## rhombohedral CsRbHCl [R3m], +1.6% biaxial strain parallel to (0001), zero out-of-plane strain
DFT-HSE06 results
remark: without LO-TO splitting
ω_max(Γ): 520 cm⁻¹